DFT results

[r2SCAN meta-GGA] cubic TiSrO3, Rh on the Ti site (Rh_Ti): Bader charge on Rh for defect charge state q = +2 = 2.00 e, Bader charge on Rh for defect charge state q = +1 = 1.86 e, Bader charge on Rh for defect charge state q = 0 = 1.68 e, Bader charge on Rh for defect charge state q = -1 = 1.45 e
[r2SCAN+rVV10] cubic ordered In0.75Al0.25As (space group P-43m), Rh on the In site (Rh_In), chemically ordered alloy: Bader charge on Rh for defect charge state q = +2 = -0.04 e, Bader charge on Rh for defect charge state q = +1 = -0.02 e